Simulation summary

We ran r²SCAN+rVV10 on a single Zr atom adsorbed on Mo(110) (remark: this method missed its lab check on metal adatoms) and found that its ΔE_ads from the free atom (negative = exothermic) is -5.954 eV.

We ran r²SCAN+rVV10 on a single Co adatom on Au(1 ML, pseudomorphic)/Ru(0001) (remark: this method missed its lab check on metal adatoms; the added element's arrangement is assumed) and found that its ΔE_ads from the free atom (negative = exothermic) is -2.820 eV.

We ran r²SCAN+rVV10 on a single Cu adatom on one layer of pseudomorphic Ag on W(110) (remark: this method missed its lab check on metal adatoms; the clean slab's structure differs between functionals; the added element's arrangement is assumed) and found that its ΔE_ads from the free atom (negative = exothermic) is -3.138 eV.

We ran r²SCAN+rVV10 on an isolated Ir adatom on 2 ML of pseudomorphic Ir on Rh(111) (remark: this method missed its lab check on metal adatoms; the program warned about an electronic state; functionals disagree on its spin; the slab's magnetism may be an artefact; the added element's arrangement is assumed) and found that its ΔE_ads from the free atom (negative = exothermic) is -5.428 eV.

We ran RPBE on an adsorbed Mo monomer on a pseudomorphic Pt double layer on Ir(111) (remark: the same calculation in r2SCAN+rVV10 missed its lab check on metal adatoms; functionals disagree on its spin; the added element's arrangement is assumed) and found that its ΔE_ads from the free atom (negative = exothermic) is -3.400 eV.

When a single Mo adatom on Re(0001) is calculated with r²SCAN+rVV10 (remark: this method missed its lab check on metal adatoms), the ΔE_ads from the free atom (negative = exothermic) is -4.732 eV.

We ran RPBE on a single Cu adatom on Co(0001) with W in a quarter of its top layer (remark: the same calculation in r2SCAN+rVV10 missed its lab check on metal adatoms; the added element's arrangement is assumed) and found that its ΔE_ads from the free atom (negative = exothermic) is -2.818 eV.

When a single W adatom on clean InP(110) is calculated with DFT (PBEsol) (remark: the same calculation in r2SCAN+rVV10 missed its lab check on metal adatoms; the adatom is metastable, as it's lower once it enters or rearranges the surface; it lies within the top layers, so is no ordinary adatom), the ΔE_ads from the free atom (negative = exothermic) is -5.275 eV.

We ran DFT (PBEsol) on a single Cu adatom on Cu(111) under 1.5% of biaxial tension (remark: the same calculation in r2SCAN+rVV10 missed its lab check on metal adatoms) and found that its ΔE_ads from the free atom (negative = exothermic) is -3.125 eV.

We ran DFT (PBEsol) on an isolated Ru adatom on Ta(110) whose top layer contains Ir at a fraction of 1/4 (remark: the same calculation in r2SCAN+rVV10 missed its lab check on metal adatoms; the added element's arrangement is assumed) and found that its ΔE_ads from the free atom (negative = exothermic) is -7.189 eV.

When a single Ag adatom on bare AlN(10-10) is calculated with r²SCAN+rVV10 (remark: this method missed its lab check on metal adatoms), the ΔE_ads from the free atom (negative = exothermic) is -1.681 eV.

We ran rev-vdW-DF2 on a single Ta adatom on clean TaC(100) (remark: the same calculation in r2SCAN+rVV10 missed its lab check on metal adatoms) and found that its ΔE_ads from the free atom (negative = exothermic) is -5.282 eV.